Calculated properties

formula  symmetry  system  theory  remark  result
α-quartz SiO2  -  As–Mg defect pair (As_{Si}–Mg_{Si})  HSE06  As_Si–Mg_Si(-3) has rearranged away from the named sites; the host may rearrange around As_Si–Mg_Si(-3); As_Si–Mg_Si(-3) may not be converged; shallow levels aren't counted  lowest stable charge -3 e
Ce2Sb (cerium antimonide)  I4/mmm  (101) facet, outermost layer Ce, subsurface Sb  r2SCAN+rVV10  -  work function 2.83 eV
chalcopyrite CuGaSe2  I-42d  Se vacancy, in the growth that favours it most  r2SCAN with HSE06 band edges  -  formation energy with Fermi level in mid gap 1.93 eV
monoclinic ZrO2  -  Al–vacancy defect pair (Al_{Zr}–V_{O})  r²SCAN  at or just beyond a band edge in HSE06  transition level above valence band (-1/-2) 4.41 eV
HoFe2Ge2 (holmium iron germanide)  I4/mmm  (001) facet, outermost layer Ho, subsurface Ge and, on the other side, outermost layer Ge, subsurface 2 Fe  r²SCAN  -  mean surface energy 1.68 J/m²; mean tensile surface stress averaged over directions 0.1 N/m
K2Cd(SeO3)2  R-3m  Cd on K's site  r2SCAN with HSE06 band edges  -  unpaired electrons (charge +1) 0.00; unpaired electrons (charge 0) 1; unpaired electrons (charge -1) 0.00; unpaired electrons (charge -3) 0.00
InGa2Te3 (indium gallium telluride)  C2/m  H interstitial (H_{i})  r2SCAN+rVV10 with HSE06 band edges  -  zero phonon line (electron capture at charge 0) 1.17 eV; relaxation energy (electron capture at charge 0) 0.48 eV; mean phonon energy (electron capture at charge 0) 70 meV; classical barrier to nonradiative capture (electron capture at charge 0) 0.26 eV; emission peak if radiative (electron capture at charge 0) 0.70 eV; emission width at 300 K (electron capture at charge 0) 0.46 eV
Sr2MnO3Cl  P4/nmm  -  r2SCAN+U  -  formation energy -2.74 eV/atom